1. AlLiS2 (11-20) in P3m1, 7.5 Å thick: HSE06@PBE IP 6.9 eV